Simulation summary

## Mn substituting for Al at the Σ5 (310)[001] symmetric tilt grain boundary in θ-CuAl2, 2.2 solute atoms per nm²
r2SCAN + Landauer transport results
remark: this method missed its lab check on pure metals' clean boundaries; may include another fault beside the boundary; what a magnetic solute adds depends strongly on the functional; may not be converged
specific resistance, ↑ spin channel only: 1.23 fΩ m²
spin-down resistance-area product: 1.32 fΩ m²

## Ni at the symmetric Σ9 (114)[1$\bar{1}$0] tilt GB in Rh (fcc), substituting for Rh, 3.26 solute atoms per nm²
PBEsol + Landauer transport results
remark: the same calculation in r2SCAN missed its lab check on pure metals' clean boundaries; what a magnetic solute adds depends strongly on the functional; the functionals differ on the solute's moment; may not be converged; its magnetic state is unsure
specific resistance, ↑ spin channel only: 0.844 fΩ m²
spin-down resistance-area product: 0.841 fΩ m²